Compound; Space group; System; measured; Functional; Remark; Result
MoSiZr; Pnma; under biaxial strain of +1.5% in the (001) plane; -; PET-OMat-S (machine-learned potential); -; "strain energy per atom 7.995 meV/atom; average in-plane normal stress (+ tensile, − compressive) 4.932 GPa"
trirutile zinc tantalate; -; ε_biax = +1.5% in the (100) plane, all other strains zero; unstrained ZnTa2O6 (Pbcn): band gap = 4.36 eV; B3PW91; -; "calculated E_g^dir 4.601 eV; median energy of optical transitions 8.755 eV"
VSn2; P6222; -; -; r²SCAN; -; "mass density 8.093 g cm⁻³; average nearest-neighbor distance 2.891 Å; unit cell dimension a 5.261 Å; length of lattice vector c 7.404 Å; minimum nearest-neighbour distance for Sn 2.891 Å"
MnPt9Sc2; I4/mmm; I4/mmm ordering, 67% unlike pairs; -; PBEsol; not the ground state; "total-energy difference E − E(ordered P4/mmm) 12.04 meV/atom; Poisson's ratio (Voigt–Reuss–Hill average) 0.309; longitudinal wave velocity of the polycrystalline aggregate 4.597 km s⁻¹; isotropic aggregate V_S 2.416 km s⁻¹; θ_D from elastic constants 325.0 K"
In3Ir2RuSc3; P-62m; -; -; PET-OMAD-S (machine-learned potential); -; bulk elastic modulus 130 GPa
Cd2Cl12Ir2KRb; C2; -; -; SCAN; -; calculated bandgap 2.6 eV
La2Co3Ga; R-3m; -; -; PBEsol; -; ΔE_f -0.2 eV atom⁻¹
BiBrPo; P3m1; +3% [11-20] uniaxial strain; -; r²SCAN+rVV10; -; "onset of the high-absorption region (α ≥ 10/μm) 1.817 eV; reflectance R at λ = 589 nm 42.45 %; RI at 589 nm 4.560; extinction coefficient k at 589 nm 0.886; RI at 193 nm 0.671; extinction coefficient k at 193 nm 1.265"